Formula; Symmetry; Theory; Remark; Energy of mixing ΔE_mix (reference states: V₂O₃ and Ti₂O₃, both in space group R3̄c) [meV atom⁻¹]
titanium vanadium oxide (TiVO₃); R3c, No. 161; OFR2; "not the ground state; doubtful: it includes the strain energy of another functional's geometry"; -26.18